Calculated properties

formula; case; theory; remark; result
cyclo[CH(O)CHCHCHCH]* → C5H5* + O* on the Rh(111) surface; -; harmonic transition-state theory on RPBE//rev-vdW-DF2; -; "log10 of the forward rate constant in s⁻¹ (200 °C) 6.1; log10 of the forward rate constant in s⁻¹ (300 °C) 7.4; log10 of the forward rate constant in s⁻¹ (400 °C) 8.2; log10 of the backward rate constant in s⁻¹ (300 °C, per site at unit coverages) -1.4"
bond-breaking step HCHO* → HCO* + hydrogen adatom on iridium (111) with a preadsorbed CH density of 3.9 nm⁻²; 1.03 nm² surface supercell; harmonic transition-state theory on RPBE//rev-vdW-DF2; the saddle is mainly another motion than the bond's breaking; "log10 of the forward rate constant in s⁻¹ (200 °C) 11.2; log10 of the forward rate constant in s⁻¹ (300 °C) 11.4; log10 of the forward rate constant in s⁻¹ (400 °C) 11.6; log10 of the backward rate constant in s⁻¹ (300 °C, per site at unit coverages) 5.3"
reaction Ru(Me-amd)2(CO)2* + O* → Ru(Me-amd)(CO)2* + CH3NC(CH3)(O)NCH3* on Ru(10-11); Me-amd: N,N'-dimethylacetamidinate; harmonic transition-state theory on r²SCAN+rVV10//rev-vdW-DF2; "the same calculation in rev-vdW-DF2 missed its lab check on barriers; the saddle is only one stage's, and another may be higher; DFT didn't follow the whole path"; "log10 of the forward rate constant in s⁻¹ (200 °C, per site at unit coverages) -7.1; log10 of the forward rate constant in s⁻¹ (300 °C, per site at unit coverages) -3.8; log10 of the forward rate constant in s⁻¹ (400 °C, per site at unit coverages) -1.4; log10 of the backward rate constant in s⁻¹ (300 °C, per site at unit coverages) -3.6"
the reaction AlH(N(CH3)2)* → Al(N(CH3)2)* + H* on Al/Sc-terminated Al3Sc(111); -; harmonic transition-state theory on optB88-vdW//rev-vdW-DF2; the same calculation in rev-vdW-DF2 missed its lab check on barriers; "log10 of the forward rate constant in s⁻¹ (200 °C) 7.9; log10 of the forward rate constant in s⁻¹ (300 °C) 9.0; log10 of the forward rate constant in s⁻¹ (400 °C) 9.8; log10 of the backward rate constant in s⁻¹ (300 °C, per site at unit coverages) 9.1"
cyclo[CH₂CH₂CH₂CHCH]* + * → cyclo[CH₂CH₂CHCHCH]* + H* on CoSi₂(110) (Co/Si-terminated); -; harmonic transition-state theory on r²SCAN+rVV10//rev-vdW-DF2; the same calculation in rev-vdW-DF2 missed its lab check on barriers; "log10 of the forward rate constant in s⁻¹ (200 °C) 6.1; log10 of the forward rate constant in s⁻¹ (300 °C) 7.3; log10 of the forward rate constant in s⁻¹ (400 °C) 8.2; log10 of the backward rate constant in s⁻¹ (300 °C, per site at unit coverages) 9.8; log10 of the reaction probability per collision from the gas (300 °C) 0.0"
the reaction CH3CH2CHC* → CH3CHCHC* + H* on Si-terminated C54-TiSi2(111); -; harmonic transition-state theory on rev-vdW-DF2; this method missed its lab check on barriers; "log10 of the forward rate constant in s⁻¹ (200 °C) 2.4; log10 of the forward rate constant in s⁻¹ (300 °C) 4.1; log10 of the forward rate constant in s⁻¹ (400 °C) 5.4; log10 of the backward rate constant in s⁻¹ (300 °C, per site at unit coverages) 5.8"
the reaction CH3CHC* → CH2CHC* + H* on Al-terminated θ-CuAl2(001); -; harmonic transition-state theory on RPBE//rev-vdW-DF2; -; "log10 of the forward rate constant in s⁻¹ (200 °C) 3.1; log10 of the forward rate constant in s⁻¹ (300 °C) 4.8; log10 of the forward rate constant in s⁻¹ (400 °C) 6.0; log10 of the backward rate constant in s⁻¹ (300 °C, per site at unit coverages) 6.5"
elementary step CHCHCHCH(CH)O* + * → CHCHCHCH(C)O* + H* on Mo(111); -; harmonic transition-state theory on rev-vdW-DF2; this method missed its lab check on barriers; "log10 of the forward rate constant in s⁻¹ (200 °C) 11.4; log10 of the forward rate constant in s⁻¹ (300 °C) 11.7; log10 of the forward rate constant in s⁻¹ (400 °C) 11.9; log10 of the backward rate constant in s⁻¹ (300 °C, per site at unit coverages) 5.1"
the reaction Al(C2H5)F2* → AlF2* + C2H5* on Al/Ni-terminated NiAl(110); -; harmonic transition-state theory on rev-vdW-DF2; this method missed its lab check on barriers; "log10 of the forward rate constant in s⁻¹ (200 °C) 4.1; log10 of the forward rate constant in s⁻¹ (300 °C) 5.6; log10 of the forward rate constant in s⁻¹ (400 °C) 6.7; log10 of the backward rate constant in s⁻¹ (300 °C, per site at unit coverages) 10.5; log10 of the reaction probability per collision from the gas (300 °C) 0.0"
dissociation of adsorbed SiH₂CH₃ into SiHCH₃* and H* on Si-terminated NbSi₂(10-12); -; harmonic transition-state theory on optB88-vdW//rev-vdW-DF2; "the same calculation in rev-vdW-DF2 missed its lab check on barriers; further bonds break past the saddle"; "log10 of the forward rate constant in s⁻¹ (200 °C) 12.7; log10 of the forward rate constant in s⁻¹ (300 °C) 12.8; log10 of the forward rate constant in s⁻¹ (400 °C) 12.9; log10 of the backward rate constant in s⁻¹ (300 °C, per site at unit coverages) 9.4"
MoO(NH)Cl₂* → MoONCl₂* + H* on the Mo/N-terminated β-Mo₂N(001) surface; -; harmonic transition-state theory on optB88-vdW//rev-vdW-DF2; the same calculation in rev-vdW-DF2 missed its lab check on barriers; "log10 of the forward rate constant in s⁻¹ (200 °C) 1.5; log10 of the forward rate constant in s⁻¹ (300 °C) 3.5; log10 of the forward rate constant in s⁻¹ (400 °C) 5.0; log10 of the backward rate constant in s⁻¹ (300 °C, per site at unit coverages) 3.4"
the reaction SiH2I2* → SiH2I* + I* on Si-terminated Mo3Si(110); -; harmonic transition-state theory on RPBE//rev-vdW-DF2; it probably has a faster way to split; "log10 of the forward rate constant in s⁻¹ (200 °C) 10.6; log10 of the forward rate constant in s⁻¹ (300 °C) 11.0; log10 of the forward rate constant in s⁻¹ (400 °C) 11.2; log10 of the backward rate constant in s⁻¹ (300 °C, per site at unit coverages) 10.0; log10 of the reaction probability per collision from the gas (300 °C) 0.0"
reaction SiF* + H* → HF* + Si* on Ru/Si-terminated CsCl-type RuSi(110); -; harmonic transition-state theory on RPBE//rev-vdW-DF2; -; "log10 of the forward rate constant in s⁻¹ (200 °C, per site at unit coverages) -9.0; log10 of the forward rate constant in s⁻¹ (300 °C, per site at unit coverages) -5.2; log10 of the forward rate constant in s⁻¹ (400 °C, per site at unit coverages) -2.6; log10 of the backward rate constant in s⁻¹ (300 °C, per site at unit coverages) 7.9"
the reaction SiH3Cl* → SiH3* + Cl* on Si-terminated tetragonal MoSi2(112); -; harmonic transition-state theory on rev-vdW-DF2; this method missed its lab check on barriers; "log10 of the forward rate constant in s⁻¹ (200 °C) 7.9; log10 of the forward rate constant in s⁻¹ (300 °C) 8.5; log10 of the forward rate constant in s⁻¹ (400 °C) 8.9; log10 of the backward rate constant in s⁻¹ (300 °C, per site at unit coverages) -1.7; log10 of the reaction probability per collision from the gas (300 °C) -3.8"
the reaction CH3C(C)O* → CH3CC* + O* on Al-terminated RuAl(100); -; harmonic transition-state theory on rev-vdW-DF2; this method missed its lab check on barriers; "log10 of the forward rate constant in s⁻¹ (200 °C) -2.1; log10 of the forward rate constant in s⁻¹ (300 °C) 0.6; log10 of the forward rate constant in s⁻¹ (400 °C) 2.4; log10 of the backward rate constant in s⁻¹ (300 °C, per site at unit coverages) 2.4"
bond-breaking step that turns adsorbed CH₃CHCHC into adsorbed CH₂CHCHC plus hydrogen adatom on Co/Si-terminated CoSi(100); -; harmonic transition-state theory on optB88-vdW//rev-vdW-DF2; the same calculation in rev-vdW-DF2 missed its lab check on barriers; "log10 of the forward rate constant in s⁻¹ (200 °C) 2.2; log10 of the forward rate constant in s⁻¹ (300 °C) 4.0; log10 of the forward rate constant in s⁻¹ (400 °C) 5.3; log10 of the backward rate constant in s⁻¹ (300 °C, per site at unit coverages) 6.9"
formation of TiCpCl2* + AlCl₃* from TiCpCl3* + AlCl₂* on the Al-terminated Al₃Ti(110) slab; -; harmonic transition-state theory on r²SCAN+rVV10//rev-vdW-DF2; "the same calculation in rev-vdW-DF2 missed its lab check on barriers; may include the slab's own magnetism; the path may rise further; only an estimate, as no saddle converged"; "log10 of the forward rate constant in s⁻¹ (200 °C, per site at unit coverages) 11.2; log10 of the forward rate constant in s⁻¹ (300 °C, per site at unit coverages) 11.4; log10 of the forward rate constant in s⁻¹ (400 °C, per site at unit coverages) 11.5; log10 of the backward rate constant in s⁻¹ (300 °C, per site at unit coverages) 3.1"
TiNF₂* decomposition to TiF₂* + N* on the mixed N–Ti termination of TiN(100); -; harmonic transition-state theory on rev-vdW-DF2; this method missed its lab check on barriers; "log10 of the forward rate constant in s⁻¹ (200 °C) -15.9; log10 of the forward rate constant in s⁻¹ (300 °C) -10.8; log10 of the forward rate constant in s⁻¹ (400 °C) -7.2; log10 of the backward rate constant in s⁻¹ (300 °C, per site at unit coverages) 10.9"
bond-breaking step that turns adsorbed IrHF₅ into adsorbed IrF₅ plus hydrogen adatom on Al/Ir-terminated IrAl(110); -; harmonic transition-state theory on optB88-vdW//rev-vdW-DF2; the same calculation in rev-vdW-DF2 missed its lab check on barriers; "log10 of the forward rate constant in s⁻¹ (200 °C) 12.9; log10 of the forward rate constant in s⁻¹ (300 °C) 12.9; log10 of the forward rate constant in s⁻¹ (400 °C) 12.9; log10 of the backward rate constant in s⁻¹ (300 °C, per site at unit coverages) 3.3"
dissociation step *Ni(PF₃)₂ → *Ni(PF₃) + *PF₃ on the (111) facet of NiSi terminated by both Ni and Si; -; harmonic transition-state theory on rev-vdW-DF2; this method missed its lab check on barriers; "log10 of the forward rate constant in s⁻¹ (200 °C) 8.8; log10 of the forward rate constant in s⁻¹ (300 °C) 9.5; log10 of the forward rate constant in s⁻¹ (400 °C) 10.0; log10 of the backward rate constant in s⁻¹ (300 °C, per site at unit coverages) 5.2"
reaction TiI4* + SiH3* → TiI3* + SiH3I* on Si-terminated TiSi(210) (axes b < c < a); -; harmonic transition-state theory on r²SCAN+rVV10//rev-vdW-DF2; "the same calculation in rev-vdW-DF2 missed its lab check on barriers; close to its periodic image, so may depend on the cell's size"; "log10 of the forward rate constant in s⁻¹ (200 °C, per site at unit coverages) 7.5; log10 of the forward rate constant in s⁻¹ (300 °C, per site at unit coverages) 8.5; log10 of the forward rate constant in s⁻¹ (400 °C, per site at unit coverages) 9.1; log10 of the backward rate constant in s⁻¹ (300 °C, per site at unit coverages) 7.0"
surface step SiN(CH₃)₂* + H* → HN(CH₃)₂* + Si* over Si-terminated WSi₂(112) (tetragonal phase); -; harmonic transition-state theory on optB88-vdW//rev-vdW-DF2; "the same calculation in rev-vdW-DF2 missed its lab check on barriers; the saddle is only one stage's, and another may be higher; DFT didn't follow the whole path"; "log10 of the forward rate constant in s⁻¹ (200 °C, per site at unit coverages) 0.0; log10 of the forward rate constant in s⁻¹ (300 °C, per site at unit coverages) 2.3; log10 of the forward rate constant in s⁻¹ (400 °C, per site at unit coverages) 3.9; log10 of the backward rate constant in s⁻¹ (300 °C, per site at unit coverages) 3.8"
conversion of adsorbed CH₃N(CH)CH₂CN(CH₃)CH₃ and adsorbed oxygen into adsorbed CH₃N(C)CH₂CN(CH₃)CH₃ and adsorbed OH on Ni(111); -; harmonic transition-state theory on rev-vdW-DF2; "this method missed its lab check on barriers; a lower path, on which other bonds change too, may exist"; "log10 of the forward rate constant in s⁻¹ (200 °C, per site at unit coverages) 3.3; log10 of the forward rate constant in s⁻¹ (300 °C, per site at unit coverages) 5.1; log10 of the forward rate constant in s⁻¹ (400 °C, per site at unit coverages) 6.4; log10 of the backward rate constant in s⁻¹ (300 °C, per site at unit coverages) 1.8"
reaction Ni(CH2CHCH2)(Cp)* → Ni(cyclo[CCHCHCHCH])(CH2CHCH2)* + H* on Ni-terminated δ-Ni2Si(100) (axes b < a < c); -; harmonic transition-state theory on RPBE//rev-vdW-DF2; "close to its periodic image, so may depend on the cell's size; the barrier may be too low, as DFT didn't follow the whole path"; "log10 of the forward rate constant in s⁻¹ (200 °C) -1.9; log10 of the forward rate constant in s⁻¹ (300 °C) 0.8; log10 of the forward rate constant in s⁻¹ (400 °C) 2.7; log10 of the backward rate constant in s⁻¹ (300 °C, per site at unit coverages) -0.1; log10 of the reaction probability per collision from the gas (300 °C) -6.8"